formula, space group, case, method, lowest optical-branch frequency at the BZ center (negative for an imaginary mode) [cm⁻¹], average ε∞
InAlP2, P-4m2, +2.4% uniaxial strain along [001], DFT-PBEsol, 97.70, 9.610